r2SCAN+SOC gives orthorhombic WCrGe<sub>2</sub>Si<sub>2</sub> (space group Amm2) (+2% biaxial strain parallel to (001)) (remark: doubtful) a mean density of states in a window of roughly ±0.2 eV centred on E<sub>F</sub> of 0.108 states/eV per atom.